Computed values

When an O atom (bonded to 3 In and 1 Zn at 1.87 to 2.23 Å) in a-InGaZnO (In:Ga:Zn = 2:1:3) (defect-free, quenched sample 5) is calculated with r²SCAN with semicore states (remark: such values missed their lab check; a learned potential made the glass), the quadrupole coupling C_Q of ¹⁷O is 2.33 MHz.
When an O atom (bonded to 3 Ga; 3.81 Å from the defect) at interstitial H (charge -1; as a hydroxyl; nearest metals Ga at 2.4 Å, Zn at 2.5 Å, Zn at 3.1 Å, Ga at 3.1 Å and Zn at 3.2 Å) in amorphous gallium-zinc oxide (2:1 Ga:Zn) is calculated with LAK on r²SCAN geometries (remark: such values missed their lab check; a learned potential made the glass; it may ionize in a larger cell; metals trap two of the electrons), the quadrupole coupling C_Q of ¹⁷O is 4.40 MHz.
When an O atom (neighbours Ga at 1.82 Å (which has 4 O), Ga at 1.88 Å (4 O), In at 2.23 Å (6 O); 1.76 Å from the defect) at an O vacancy (charge +2; the missing O was bonded to 1 In and 2 Ga; nearest metals Ga at 1.9 Å, Ga at 2.3 Å, In at 2.5 Å, In at 3.0 Å and Ga at 3.2 Å) in a-InGaZnO (In:Ga:Zn = 2:3:1) is calculated with LAK on r²SCAN geometries (remark: such values missed their lab check; a learned potential made the glass), the quadrupole coupling C_Q of ¹⁷O is 5.12 MHz and the field-gradient asymmetry η is 0.49.
We ran LAK on r²SCAN geometries on an O atom (bonded to 2 Ga and 1 Zn at 1.82 to 2.03 Å) in amorphous gallium-zinc oxide (1:1 Ga:Zn) (defect-free, quenched sample 7) (remark: such values missed their lab check; a learned potential made the glass) and found that its quadrupole coupling C_Q of ¹⁷O is 5.38 MHz.
We ran r2SCAN on an O atom (bonded to 3 Ga; 3.01 Å from the defect) at an O vacancy (charge 0; the missing O was bonded to 1 Ga and 2 Zn; nearest metals Zn at 1.3 Å, Ga at 1.6 Å, Zn at 1.7 Å, Zn at 3.4 Å and Ga at 3.5 Å) in amorphous gallium-zinc oxide (1:2 Ga:Zn) (remark: such values missed their lab check; a learned potential made the glass) and found that its quadrupole coupling C_Q of ¹⁷O is 5.82 MHz and its field-gradient asymmetry η is 0.32.
When an O atom (bonded to 3 Ga; 3.08 Å from the defect) at an O vacancy (charge +2; the missing O was bonded to 4 Ga; nearest metals Ga at 2.2 Å, Ga at 2.3 Å, Ga at 3.1 Å, Ga at 3.1 Å and Ga at 3.1 Å) in amorphous In-Ga oxide (In:Ga = 1:5) is calculated with LAK on r²SCAN geometries (remark: such values missed their lab check; a learned potential made the glass; includes a lasting rearrangement of the glass), the quadrupole coupling C_Q of ¹⁷O is 5.26 MHz.
When an O atom (bonded to 3 Ga and 1 Zn; to 3 Ga without the defect; 3.18 Å from the defect) at an O vacancy holding one H (charge +1; as H on metal; the missing O was bonded to 1 In, 1 Ga and 1 Zn; nearest metals Ga at 1.9 Å, In at 2.1 Å, Zn at 2.2 Å, Ga at 3.5 Å and Zn at 3.6 Å) in a-InGaZnO (In:Ga:Zn = 1:4:1) is calculated with r2SCAN (remark: such values missed their lab check; a learned potential made the glass; the sign means little, as η is near 1), the quadrupole coupling C_Q of ¹⁷O is -2.03 MHz and the field-gradient asymmetry η is 0.98.
We ran LAK on r²SCAN geometries on an O atom (bonded to 1 In and 2 Ga; 3.82 Å from the defect) at an O vacancy (charge 0; the missing O was bonded to 1 In and 2 Ga; nearest metals In at 1.7 Å, Ga at 1.8 Å, Ga at 2.6 Å, Ga at 3.1 Å and In at 3.8 Å) in a-InGaZnO (In:Ga:Zn = 3:2:1) (remark: such values missed their lab check; a learned potential made the glass) and found that its quadrupole coupling C_Q of ¹⁷O is 5.64 MHz.
We ran r2SCAN on an O atom (bonded to 3 Ga; 3.89 Å from the defect) at an O vacancy with one H 2.4 Å away (charge -1; as H on metal; the missing O was bonded to 2 Ga and 1 Zn; the metals nearest to the vacant site are Ga at 1.5 Å, Zn at 1.7 Å, Ga at 2.1 Å, Ga at 2.6 Å and Ga at 2.9 Å) in amorphous gallium-zinc oxide (5:1 Ga:Zn) (remark: such values missed their lab check; a learned potential made the glass; metals trap two of the electrons) and found that its quadrupole coupling C_Q of ¹⁷O is 5.55 MHz and its field-gradient asymmetry η is 0.37.
We ran LAK on r²SCAN geometries on an O atom (bonded to 3 In; to 4 In without the defect; 3.41 Å from the defect) at interstitial H (charge -1; as H on metal; nearest metals In at 1.7 Å, In at 2.5 Å, In at 3.1 Å, In at 3.3 Å and In at 3.4 Å) in amorphous indium-zinc oxide (5:1 In:Zn) (remark: such values missed their lab check; a learned potential made the glass; usually not the lowest form at this charge; includes a lasting rearrangement of the glass) and found that its quadrupole coupling C_Q of ¹⁷O is 3.58 MHz.